[HSEsol] InN4Sc2Y (Pmm2), +2.4% biaxial strain in the (001) plane: calculated minimum direct band gap = 1.724 eV
[LDA] Al3NPSb (P3m1), +3% uniaxial strain along [11-20]: density of electronic states g(E) within roughly 0.2 eV on either side of the Fermi level = 0.233 states/eV per atom, strain energy Es = 4.104 meV per atom, uniaxial stress (tension positive) = 2.228 GPa